Calculated properties

hybrid DFT (HSE06) run on triclinic C3Hf2Zr2 (001) surface (space group P-1), 16.8 Å film finished: theoretical band-gap energy = 0.00 eV
DFT-PBEsol run on triclinic S5Sc5Se (010) surface (space group P-1), 16.4 Å film finished: E_vac − EF = 3.56 eV
hybrid DFT (HSE06) run on brucite-type CoH2O2, freestanding sheet, 2 layers finished: largest on-site spin moment = 2.724 Bohr magnetons
DFT-PBEsol run on monoclinic C3Nb4TaTi (space group Cm), neutral Nb monovacancy (site 2 of 4), 36-atom cell finished: DOS near EF (about ±0.4 eV) = 0.518 states/eV per atom
DFT (r2SCAN) run on cubic AlFeMn2 (space group Fm-3m) (remark: not the ground state) finished: DOS near EF (about ±0.4 eV) = 0.774 states/eV per atom, DOS spin polarization near EF = -8.45 %, largest on-site spin moment = 3.178 Bohr magnetons
DFT-PBEsol run on rhombohedral C2CdFeO6 (space group R-3), substitutional B impurity at the C site, 1 in 8 (remark: doubtful) finished: ΔE_sub = -3.37 eV
DFT (r2SCAN) run on orthorhombic Cd3S2Te (space group Fdd2), substitutional Sb impurity at the Te site, 1 in 4 finished: unit-cell parameter a = 8.634 Å, b = 26.01 Å, c-axis lattice parameter = 12.09 Å, ⟨d⟩ from the doped site to its 4 NNs = 2.767 Å, per-atom volume change ΔV/V0 = -0.120 %
hybrid DFT (HSE06) run on trigonal Al2C2CrNb3 (11-20) surface (space group P3m1), 6.1 Å film (remark: doubtful: it includes the strain energy of another functional's geometry) finished: surface energy per unit area = 2.41 J m⁻²
DFT (r2SCAN) run on orthorhombic CoCu4Pt2 (010) surface (space group Immm), 5.4 Å film finished: DOS near EF (about ±0.2 eV) = 0.675 states/eV per atom, DOS spin polarization near EF = -34.60 %, largest on-site spin moment = 2.141 Bohr magnetons
DFT (r2SCAN) run on tetragonal AlCa2Zn7 (space group P-4m2), substitutional Ta impurity at the Ca site, 1 in 8 finished: DOS near EF (about ±0.4 eV) = 0.397 states/eV per atom
revTPSS run on monoclinic Ag2Pt4SSe7 (space group C2), far pair finished: DOS near EF (about ±0.4 eV) = 0.466 states/eV per atom
MACE-MPA-0+D3(BJ) (machine-learned potential) run on monoclinic I2PSbZn2 (space group Pm) finished: formation energy referenced to the Cmcm phases of ZnSbI and ZnPI = 12.51 meV per atom